* CaMg2CrN4 (space group No. 31): r2SCAN + SOC magnitude of the valence-band spin splitting 0.00 meV, VB spin-splitting coefficient α 0.08 eV Å, conduction-band spin splitting Δ_c 9 meV